DFT results

According to r2SCAN, Cl on O's site in a stack of orthorhombic Hf0.5Zr0.5O2 between W(001) electrodes (2.3 Å from the electrode's outer plane at interface 1, at a site bonded to 2 Hf + 1 W, 7.5×10¹³ per cm²) (remark: one site in one model; includes a wider rearrangement of the stack; only its sign was checked against measurements) has a ΔΦe, positive for increasing effective work function of 0.18 eV. According to r2SCAN, C-for-N substitution in a monoclinic HfO2(010) stack with TiN(001) electrodes on both sides (outermost electrode layer at interface 1, site coordinated by 5 Ti, 9.4×10¹³ cm⁻²) (remark: one site in one model; only its sign was checked against measurements) has a ΔΦe, positive for increasing effective work function of 0.01 eV. At the LAK level, Al-for-Ti substitution in a monoclinic ZrO2(010) stack with TiN(001) electrodes on both sides (outermost electrode layer at interface 1, site coordinated by 5 N + 1 O, 9.2×10¹³ cm⁻²) (remark: one site in one model; the oxide holds a little charge at the Fermi level; only its sign was checked against measurements) shows a ΔΦe, positive for increasing effective work function of 0.01 eV. According to LAK, the oxygen monovacancy in a TiN(111)/Hf0.5Zr0.5O2 (orthorhombic)/TiN(111) trilayer containing 5.6 surplus O atoms per nm² (at interface 1, 1.5 Å away from the last atomic plane of the electrode, bonded to 2×Hf and 3×Ti, 6.3×10¹³ cm⁻²) (remark: one site in one model; the defect moves or rebonds away from this site; the oxide holds a little charge at the Fermi level; only its sign was checked against measurements) has a ΔΦe, positive for increasing effective work function of 0.12 eV.